r2SCAN+rVV10 gives monolayer SnS in the SnS-type structure (at +2% strain along the armchair axis with the other axis held, in a form with no polar shift, on the polar form's lattice) (remark: not checked against measurements) a ΔE vs. the polar structure of 179.76 meV per 4-atom cell. HSE06 on r2SCAN geometries predicts that an O atom (bonded to 2 Ga and 1 Zn at 1.87 to 1.99 Å) in a-InGaZnO₄ at a low density of 5.24 g/cm³ (quenched sample no. 2, free of defects) (remark: such values missed their lab check; a learned potential made the glass; the sign means little, as η is near 1) has a ¹⁷O QCC (C_Q) of -4.17 MHz. PBE0-D3(BJ) gives the gas-phase reaction GaCl2(hfac) → GaCl2 + hfac (hfac: hexafluoroacetylacetonato) a Ga-O bond distance to the departing ligand in the reactant complex of 1.916 Å, a Σ(Wiberg-Mayer bond orders) to the leaving ligand of 0.94, a Bader charge of the leaving ligand in the reactant of -0.66 e and a vertical electronic dissociation energy (unrelaxed fragments) of 467 kJ/mol. ωB97M-V with measured sublimation enthalpies predicts that the reaction 1/2 [RhCl(CO)2]2(g) + O2(g) → Rh(s) + 2 CO2(g) + 1/2 Cl2(g) (remark: this method missed its lab check) has a ΔHr at 298 K of -4.28 eV. PBEsol gives O interstitial at the asymmetric Σ33 (-2 -13 5)/(-3 -3 2) grain boundary in bcc Mo (misorientation angle 33.6°) (MLFF-screened site, rank 18 out of 90 counting from the most stable, areal solute concentration 0.72 atoms/nm²) (remark: not checked against measurements) an E_seg relative to the most stable site in bulk Mo (negative if bound) of -2.00 eV. transition-state theory on r2SCAN+rVV10 gives the reaction C6H4N3* + H2 → benzotriazole + H* at a full inhibitor layer of benzotriazole (bound by benzotriazole + NH2* → C6H4N3* + NH3; 3.4 per nm²) on amorphous Si3N4 with 4.3 NH2 and 4.3 NH per nm² (1.16 nm² cell, gas at 10 Pa) (remark: this method missed its lab check on layers' densities and losses; its edge-sharing tetrahedra may be unusually reactive; one patch of a glass that a learned potential made; the slab has a lower form) a common logarithm of k_des in s⁻¹ for the volatile product at 250 °C of 9.1 and a log10 of the reactive sticking probability at 250 °C of -25.1. ωB97M-V/SMD//B3LYP-D4 predicts that the aqueous reaction H2O + InCl2(SbH2)(H2O) → InCl2(OH)(H2O) + SbH3 (undissociated molecules at 1 mol/L in pure water, no explicit solvent) (remark: checked against only a few measurements) has a Gibbs free energy change for the reaction at 25 °C of 65.5 kJ/mol and an electronic energy difference ΔEel (products minus reactants) of 87.7 kJ/mol. r2SCAN gives Ag substituting for Zn at the I2 intrinsic stacking fault on (0001) in zinc(II) oxide (P6₃mc, hexagonal) (defect charge of -1) (remark: not checked against measurements) a dopant segregation energy at the site closest to the fault plane, taken from the side of the polar fault with the lower dopant energy, negative values meaning segregation is favored of -0.006 eV and a minimum segregation energy over sites near the planar fault, for the side of the polar fault on which the defect has the lower energy, negative if bound to the fault of -0.011 eV. PBEsol on HSE06 geometries gives a substitutional Mo dopant in diamond cubic silicon (Fd-3m, cubic) (charge 0, spin 1, about Td symmetry, nucleus: Mo with 4 Si at 2.44 to 2.45 Å, part of the defect and with the most spin) (remark: transition-metal guests' couplings missed their lab check; the orbital term is left out, and may be large) an isotropic ⁹⁵Mo hyperfine coupling a of 15.6 MHz and an axial ⁹⁵Mo hyperfine coupling b (A∥ = a + 2b) of 0.00 MHz. harmonic transition-state theory on rev-vdW-DF2 gives the elementary step SiBr₄* + * → SiBr₃* + Br* on tetragonal WSi₂(112) with Si termination (remark: this method missed its lab check on barriers) a log10 kf(200 °C) in s⁻¹ of 10.4, a log10 kf(300 °C) in s⁻¹ of 10.9, a log10 kf(400 °C) in s⁻¹ of 11.2, a log10(k_rev/s⁻¹) at 300 °C, per site at unit coverages of -4.3 and a log10 of the reactive sticking coefficient at 300 °C of -1.5. r2SCAN with HSE06 band edges predicts that Ni at an interstitial site in bixbyite indium(III) oxide (Ia-3, cubic) (remark: a lower state may be missing; a further charge may be stable) has a lower limit of the stable charge states of 1 e. r2SCAN on HSE06 geometries predicts that a defect pair of Ge incorporated on the Al sublattice and a vacancy on the Al sublattice in α-aluminum oxide (charge +1, spin 3/2, about C3 symmetry, nucleus: Ge with 6 O at 1.86 to 1.94 Å, part of the defect, 3.82 Å from the atom with the most spin) (remark: a state with opposed spins is lower; the ground state is unsure; the isotropic part lacks core polarization) has an isotropic hyperfine coupling A_iso of the ⁷³Ge nucleus of 0.74 MHz and an anisotropic ⁷³Ge hyperfine coupling constant b (A∥ = a + 2b) of -0.04 MHz. r2SCAN gives a Ga atom (neighbours O at 1.91, 1.95, 1.98 and 2.02 Å; H at 1.67 Å; nearest metal Ga at 2.89 Å; 1.67 Å from the defect) at an O vacancy holding one H (charge +1; as H on metal; the missing O was bonded to 2 Ga and 1 Zn; nearest metals Ga at 1.9 Å, Zn at 1.9 Å, Ga at 2.4 Å, Ga at 2.4 Å and Ga at 3.4 Å) in amorphous mixed oxide of indium, gallium and zinc in the atomic proportions 2:1:1 (remark: such values missed their lab check; a learned potential made the glass) a ⁷¹Ga NMR quadrupolar coupling parameter C_Q of 6.0 MHz and a quadrupole asymmetry parameter η of 0.73. optB88-vdW//rev-vdW-DF2 predicts that an adlayer of atomic I on Co(0001) (0.85 nm² cell) (remark: not checked against measurements) has an integral formation energy per adsorbate at 1.2 nm⁻², referred to gaseous I2 of -2.10 eV, an integral formation energy per adsorbate at 2.4 nm⁻², referred to gaseous I2 of -2.10 eV, an integral formation energy per adsorbate at 3.5 nm⁻², referred to gaseous I2 of -2.11 eV, an integral formation energy per adsorbate at 4.7 nm⁻², referred to gaseous I2 of -2.12 eV, an integral formation energy per adsorbate at 5.9 nm⁻², referred to gaseous I2 of -1.91 eV and an integral formation energy per adsorbate at 7.1 nm⁻², referred to gaseous I2 of -1.71 eV. RPBE gives a regular Si-Si bond near the interface of Si4O5N2 on Si(001) (1.0 Å into the Si from interface 1, total charge 0, reaction: among the atoms of Si-Si + HCl, a step that breaks Si-Si and Cl-H and forms Si-H, Si-Cl and Si-H) (remark: one path at one site in one model; not checked against measurements) a reaction energy ΔEr (EFS − EIS) of 0.61 eV. ωB97X-D3(BJ) gives gaseous Mo(cod)(CO)3⁻ (doublet, anion of: tricarbonyl(1,5-cyclooctadiene)molybdenum) a shortest Mo–C bond length (central atom to ligand) of 1.943 Å, a max. central atom-ligand distance d(Mo-C) of 2.336 Å, a narrowest C–Mo–C angle of 90 degrees, a largest C–Mo–C bond angle of 94 degrees, a smallest C-Mo-cod angle of 99 degrees and a largest C-Mo-cod angle of 134 degrees. BEEF-vdW on rev-vdW-DF2 geometries gives an ordered monolayer of the thiol C12H23F3S (R-SH → RS* + H*, R = 12,12,12-trifluorododecyl, H* on a surface anion) on pristine m-HfO₂(-111) (remark: this kind of calculation missed its lab check; at one density or more, protons moved, so the layer isn't quite the equation's product) a more stable of the coverages 2.29 and 4.58 by energy per molecule of 2.29 molecules/nm². ωB97M-V//ωB97X-D3(BJ) predicts that the gas-phase dissociative electron attachment e⁻ + GeCl2Br → GeCl2 + Br⁻ (remark: not checked against measurements) has a minimum energy thermochemically required for the reaction at 0 K of -1.97 eV. r2SCAN+rVV10 predicts that pseudomorphic Zn/TiN(111) with 1.0 ML of O substituting for the next N layer (1 ML film) (remark: an idealized termination) has a workfunction of 4.42 eV, a nearest-neighbour distance between first-layer atoms and substrate O atoms of 2.09 Å, a net Bader charge per atom of the first layer of 0.26 e and an absolute Hirshfeld spin moment per atom of the top layer of 0.00 μB. r2SCAN gives ZrO₂, polar orthorhombic Pca21 structure, O sublattice 1.56% vacant with no charge compensation (Zr₃₂O₆₃ cell, film with (001) orientation at 0% equibiaxial strain) (remark: not checked against measurements) an a-axis lattice parameter of 5.284 Å, a cell length b of 5.073 Å and a c of 5.089 Å. r2SCAN predicts that a Zn atom (neighbours O at 1.91, 1.96, 2.04 and 2.06 Å; nearest metal In at 3.02 Å; 2.45 Å from the defect) at interstitial H (charge +1; as a hydroxyl; nearest metals Zn at 2.4 Å, Zn at 2.5 Å, In at 2.6 Å, In at 2.7 Å and In at 2.9 Å) in amorphous In-Zn mixed oxide with a molar In-to-Zn ratio of 2:1 (remark: such values missed their lab check; a learned potential made the glass; the sign means little, as η is near 1) has a C_Q (e²qQ/h) of ⁶⁷Zn of -16.2 MHz and a quadrupole asymmetry parameter η of 0.98. PBEsol predicts that (Al, Ta) co-doped rutile TiO₂ with 1 Al and 1 Ta on Ti sites in 8 formula units (epitaxial (001) film at a biaxial strain of 0%, most stable of the arrangements tested, Cm phase, in the ideal rutile frame with a ≤ b) (remark: not checked against measurements; the cell is polar, so this may be a frozen ferroelectric's response; undoped rutile TiO2 comes out much too soft; includes local shifts around the defects) has an ionic polarization calculated from formal charges of 7.4 μC cm⁻². B2GP-PLYP-D3(BJ)//ωB97X-D3(BJ) predicts that the gas-phase dissociative ionization e⁻ + GeH3(SiMe3) → GeH3 + SiMe3⁺ + 2 e⁻ (remark: not checked against measurements) has a minimum energy thermochemically required for the reaction at 0 K of 9.43 eV. r2SCAN-D4//ωB97X-D3(BJ) predicts that dissociative electron attachment to gas-phase NbI yielding I⁻ and Nb (remark: not checked against measurements) has a minimum energy thermochemically required for the reaction at 0 K of 0.17 eV.